DFT results

(11-20) Mg2SSe surface (R-3m), 9.4 Å thick layer
functional: DFT-PBEsol
mean NN distance: 2.556 angstrom
z_max − z_min of the slab's atomic positions: 7.877 angstrom
minimum interatomic distance: 2.450 angstrom

YN (Fm-3m), (001) surface, 7.2 Å film
functional: DFT (LDA)
mean NN distance: 2.327 angstrom
z_max − z_min of the slab's atomic positions: 4.692 angstrom
minimum interatomic distance: 2.308 angstrom

Ga6Te2SSe3, sheet
functional: DFT (r2SCAN)
mean NN distance: 2.448 angstrom
vertical distance between the top and bottom atoms: 4.939 angstrom
length of lattice vector a: 6.659 angstrom
mean separation ⟨d⟩ between tellurium and its 3 closest neighbors: 2.643 angstrom
mean separation ⟨d⟩ between sulfur and its 3 closest neighbors: 2.330 angstrom

(11-20) NiAs-type CrSb surface (P63/mmc), 4.0 Å thick layer
functional: DFT-PBE
mean NN distance: 2.704 angstrom
z_max − z_min of the slab's atomic positions: 2.927 angstrom
minimum interatomic distance: 2.704 angstrom

(11-20) TaCu surface (R-3m), 8.3 Å thick layer
functional: DFT-PBEsol
mean NN distance: 2.587 angstrom
z_max − z_min of the slab's atomic positions: 6.699 angstrom
minimum interatomic distance: 2.552 angstrom

(001) tetragonal rutile VO2 surface, 7.0 Å thick layer
functional: DFT-PBEsol
mean NN distance: 1.825 angstrom
z_max − z_min of the slab's atomic positions: 5.617 angstrom
minimum interatomic distance: 1.760 angstrom

(110) PtAl surface (P4/mmm), 9.1 Å thick layer
functional: DFT-PBE
mean NN distance: 2.615 angstrom
z_max − z_min of the slab's atomic positions: 6.810 angstrom
minimum interatomic distance: 2.556 angstrom

(001) PtGa surface (P213), 5.0 Å thick layer
functional: DFT-PBE
mean NN distance: 2.530 angstrom
z_max − z_min of the slab's atomic positions: 3.181 angstrom
minimum interatomic distance: 2.503 angstrom

(110) 3C-AlN surface, 9.3 Å thick layer
functional: DFT (r2SCAN)
mean NN distance: 1.841 angstrom
z_max − z_min of the slab's atomic positions: 7.683 angstrom
minimum interatomic distance: 1.779 angstrom

Au3Ag2, (001) film, about 7 Å thick ({110} on the underlying cubic axes), with Zn for the outermost Ag
functional: DFT-PBEsol
mean NN distance: 2.616 angstrom
vertical distance between the top and bottom atoms: 5.198 angstrom
nearest-neighbour separation between a substitutional atom and the host film: 2.599 angstrom

(10-10) CoFe surface (R-3m), 5.7 Å thick layer
functional: DFT-PBEsol
mean NN distance: 2.392 angstrom
z_max − z_min of the slab's atomic positions: 4.788 angstrom
minimum interatomic distance: 2.337 angstrom

(110) NbN surface (I41md), 6.2 Å thick layer
functional: DFT-PBE
mean NN distance: 2.134 angstrom
z_max − z_min of the slab's atomic positions: 5.006 angstrom
minimum interatomic distance: 2.109 angstrom

(10-10) Zr2NbN3 surface (P-3m1), 11.1 Å thick layer
functional: DFT-PBE
mean NN distance: 2.155 angstrom
z_max − z_min of the slab's atomic positions: 9.838 angstrom
minimum interatomic distance: 1.964 angstrom

(11-20) AgCuBr2 surface (R3m), 6.3 Å thick layer
functional: DFT-PBE
mean NN distance: 2.465 angstrom
z_max − z_min of the slab's atomic positions: 4.916 angstrom
minimum interatomic distance: 2.316 angstrom

(100) α-cristobalite GeO2 surface, 9.9 Å thick layer
functional: DFT-PBEsol
mean NN distance: 1.752 angstrom
z_max − z_min of the slab's atomic positions: 7.208 angstrom
minimum interatomic distance: 1.735 angstrom

(010) MnFe2 surface (Cmmm), 6.0 Å thick layer
functional: DFT-PBE
remark: doubtful
mean NN distance: 2.423 angstrom
z_max − z_min of the slab's atomic positions: 4.052 angstrom
minimum interatomic distance: 2.405 angstrom

(010) MoGeSi surface (P21/m), 5.1 Å thick layer
functional: DFT-PBE
mean NN distance: 2.516 angstrom
z_max − z_min of the slab's atomic positions: 3.891 angstrom
minimum interatomic distance: 2.435 angstrom

Ca2CuO2Cl2 (I4/mmm), (100) surface, 9.5 Å film
functional: DFT (LDA)
mean NN distance: 2.250 angstrom
z_max − z_min of the slab's atomic positions: 7.735 angstrom
minimum interatomic distance: 1.882 angstrom

(110) Sc3InAlN5 surface (I4mm), 4.4 Å thick layer
functional: DFT-PBEsol
mean NN distance: 2.083 angstrom
z_max − z_min of the slab's atomic positions: 2.350 angstrom
minimum interatomic distance: 1.944 angstrom

(110) TaNbRu2 surface (P4/mmm), 6.5 Å thick layer
functional: DFT-PBE
mean NN distance: 2.665 angstrom
z_max − z_min of the slab's atomic positions: 4.482 angstrom
minimum interatomic distance: 2.615 angstrom

h-MgO (P63/mmc), (10-10) surface, 15.1 Å film
functional: DFT-PBEsol
mean NN distance: 2.000 angstrom
z_max − z_min of the slab's atomic positions: 13.06 angstrom
minimum interatomic distance: 1.966 angstrom

(001) NiO surface (Fm-3m), 6.1 Å thick layer
functional: DFT-PBEsol
remark: not the ground state
mean NN distance: 2.008 angstrom
z_max − z_min of the slab's atomic positions: 4.208 angstrom
minimum interatomic distance: 1.954 angstrom

(100) SnGe surface (Fmmm), 8.2 Å thick layer
functional: DFT-PBE
mean NN distance: 2.723 angstrom
z_max − z_min of the slab's atomic positions: 5.776 angstrom
minimum interatomic distance: 2.544 angstrom

(11-20) CaHfO2F2 surface (R3m), 7.4 Å thick layer
functional: DFT-PBEsol
mean NN distance: 2.068 angstrom
z_max − z_min of the slab's atomic positions: 6.364 angstrom
minimum interatomic distance: 1.938 angstrom

zinc-blende CuCl (F-43m), (110) surface, 9.6 Å film
functional: DFT-PBE
mean NN distance: 2.292 angstrom
z_max − z_min of the slab's atomic positions: 8.105 angstrom
minimum interatomic distance: 2.256 angstrom

Zn2SeTe (P3m1), (11-20) surface, 8.2 Å film
functional: DFT (LDA)
mean NN distance: 2.421 angstrom
z_max − z_min of the slab's atomic positions: 6.872 angstrom
minimum interatomic distance: 2.348 angstrom

(100) MgAlB4 surface (Immm), 7.6 Å thick layer
functional: DFT (r2SCAN)
mean NN distance: 1.916 angstrom
z_max − z_min of the slab's atomic positions: 6.589 angstrom
minimum interatomic distance: 1.605 angstrom

CuSnO2 (P4mm), isolated sheet, 2L
functional: PBE+D3(BJ)
mean NN distance: 2.022 angstrom
vertical distance between the top and bottom atoms: 5.931 angstrom

(010) Hf2TaNbC4 surface (C2/m), 4.8 Å thick layer
functional: DFT-PBE
mean NN distance: 2.195 angstrom
z_max − z_min of the slab's atomic positions: 3.230 angstrom
minimum interatomic distance: 2.150 angstrom

(100) Te5Se surface (P2), 11.6 Å thick layer
functional: DFT-PBE
mean NN distance: 2.707 angstrom
z_max − z_min of the slab's atomic positions: 10.38 angstrom
minimum interatomic distance: 2.612 angstrom

(110) MoCoSi surface (F-43m), 9.8 Å thick layer
functional: DFT-PBE
mean NN distance: 2.332 angstrom
z_max − z_min of the slab's atomic positions: 8.040 angstrom
minimum interatomic distance: 2.245 angstrom

(010) LaLuO3 surface (P21/m), 5.6 Å thick layer
functional: DFT-PBE
mean NN distance: 2.178 angstrom
z_max − z_min of the slab's atomic positions: 4.208 angstrom
minimum interatomic distance: 2.098 angstrom